Simulation summary

| Formula | Space group | Case | Theory | Remark | Result |
|---|---|---|---|---|---|
| CoMoAs2 | P63/mmc | (10-10) surface plane, 11.8 Å thick layer | DFT (PBEsol) | - | N(E) within ~0.2 eV of E_F 0.755 states/eV per atom |
| Pd8Ag | - | (100) film, about 8 Å thick ({110} on the underlying cubic axes), with Au for the outermost Pd | r2SCAN meta-GGA | - | N(E) within ~0.2 eV of E_F 0.921 states/eV per atom |
| TiPt2Ga | P63/mmc | (10-10) surface, 10.9 Å film | r2SCAN meta-GGA | - | N(E) within ~0.2 eV of E_F 0.551 states/eV per atom |
| Ag7Cu2 | C2/m | - | BEEF-vdW | - | N(E) within ~0.2 eV of E_F 0.267 states/eV per atom |
| Nb4W3Mo2 | P-3m1 | - | HSE12s | - | N(E) within ~0.2 eV of E_F 0.478 states/eV per atom |
| Y3Ru2Zn | P4/mmm | - | DFT (PBEsol) | - | N(E) within ~0.2 eV of E_F 0.621 states/eV per atom; G_Hill 41.39 GPa; polycrystalline Young's modulus (Hill) 108.3 GPa; single-crystal elastic constant C11 173.2 GPa; single-crystal elastic constant C12 64.76 GPa; single-crystal elastic constant C13 62.20 GPa |
| α-Sr2CrO4 | - | - | r2SCAN meta-GGA | - | N(E) within ~0.2 eV of E_F 0.417 states/eV per atom; spin polarisation near the Fermi level 100 %; largest local magnetic moment (spin contribution) 1.993 μ_B |
| Pd4Ni2Ge2Si | Amm2 | (010) surface plane, 16.3 Å thick layer | DFT-LDA | - | N(E) within ~0.2 eV of E_F 0.333 states/eV per atom |
| W8Ru | I4/mmm | - | SCAN+rVV10 | - | N(E) within ~0.2 eV of E_F 0.711 states/eV per atom |
| CaGa4 | C2/m | (010) surface, 12.1 Å film | r2SCAN meta-GGA | - | N(E) within ~0.2 eV of E_F 0.316 states/eV per atom |
| BaGa2Si2 | Cmcm | (110) surface plane, 11.9 Å thick layer | DFT (PBEsol) | doubtful | N(E) within ~0.2 eV of E_F 0.312 states/eV per atom |
| IrCo2Ni2Al5 | P4mm | - | DFT (PBEsol) | - | N(E) within ~0.2 eV of E_F 0.429 states/eV per atom; spin polarisation near the Fermi level 15.50 %; largest local magnetic moment (spin contribution) 0.537 μ_B |
| VZrCN | R-3m | (11-20) surface plane, 4.6 Å thick layer | DFT-LDA | - | N(E) within ~0.2 eV of E_F 0.476 states/eV per atom |
| ScZr2Ni2 | P4/mbm | (100) surface plane, 3.6 Å thick layer | r2SCAN meta-GGA | - | N(E) within ~0.2 eV of E_F 1.137 states/eV per atom |
| Y2Pt6Si | R-3m | (0001) surface plane, 17.3 Å thick layer | mBEEF | - | N(E) within ~0.2 eV of E_F 0.294 states/eV per atom |
| TiIn | Pmma | (001) surface plane, 10.2 Å thick layer | r2SCAN meta-GGA | - | N(E) within ~0.2 eV of E_F 1.387 states/eV per atom |
| Ta2NbWC4 | P4mm | (110) surface plane, 8.8 Å thick layer | DFT (PBEsol) | - | N(E) within ~0.2 eV of E_F 0.487 states/eV per atom |
| Ti2CuAl | P21/m | - | WC | - | N(E) within ~0.2 eV of E_F 0.754 states/eV per atom |
| CrAl4 | - | (101)-oriented slab, thickness ≈ 12 Å, indexed as {215} in the underlying tetragonal cell, Au substituted for the outermost Al | DFT (PBEsol) | - | N(E) within ~0.2 eV of E_F 0.591 states/eV per atom; largest local magnetic moment (spin contribution) 2.881 μ_B |
| HfIrGe | Pnma | (100) surface plane, 9.7 Å thick layer | BEEF-vdW | - | N(E) within ~0.2 eV of E_F 0.487 states/eV per atom |
| LaSc2Al3 | - | (110)-oriented slab, thickness ≈ 12 Å, indices referred to the ordered cell, Ga substituted for the outermost Al | DFT (PBEsol) | - | N(E) within ~0.2 eV of E_F 0.641 states/eV per atom |
| Zr5MnSb2 | I4/mcm | (101) surface plane, 12.2 Å thick layer | DFT-LDA | - | N(E) within ~0.2 eV of E_F 1.085 states/eV per atom; spin polarisation near the Fermi level 5.79 %; largest local magnetic moment (spin contribution) 1.120 μ_B |
| Y5RhPd4 | P4/mmm | - | r²SCAN+rVV10 | - | N(E) within ~0.2 eV of E_F 0.548 states/eV per atom |
| FeTi2Si2 | P4/mbm | (100) surface plane, 12.0 Å thick layer | DFT (PBEsol) | - | N(E) within ~0.2 eV of E_F 0.668 states/eV per atom; spin polarisation near the Fermi level -10.13 %; largest local magnetic moment (spin contribution) 0.975 μ_B |
| Sc5As4Se | Immm | (010) surface plane, 10.8 Å thick layer | HSE06 hybrid DFT | - | N(E) within ~0.2 eV of E_F 0.196 states/eV per atom |
| PdSn | P63/mmc | (10-10) surface, 7.1 Å film | HISS | - | N(E) within ~0.2 eV of E_F 0.375 states/eV per atom |
| Zr3Rh2NiGa3 | P-62m | (10-10) surface, 18.5 Å film | DFT-LDA | - | N(E) within ~0.2 eV of E_F 0.641 states/eV per atom |
| RuNiSi | - | (001)-oriented slab, thickness ≈ 10 Å, indices referred to the ordered cell | HSE06 hybrid DFT | - | N(E) within ~0.2 eV of E_F 0.446 states/eV per atom |
| AlSn4 | - | (001)-oriented slab, t ≈ 13 Å, outermost Sn atoms replaced with In | DFT (PBEsol) | - | N(E) within ~0.2 eV of E_F 0.499 states/eV per atom |
| YCu2As2 | P-3m1 | - | HSE06 hybrid DFT | - | N(E) within ~0.2 eV of E_F 0.358 states/eV per atom |
| CeRh2B2C | I4/mmm | (100) surface, 3.8 Å film | BEEF-vdW | doubtful: the average over energy may be far from the value at the Fermi level itself, and can even change the other way | N(E) within ~0.2 eV of E_F 2.251 states/eV per atom |
| BaAu2AgGa | I-4m2 | (100) surface plane, 4.4 Å thick layer | r2SCAN meta-GGA | - | N(E) within ~0.2 eV of E_F 0.397 states/eV per atom |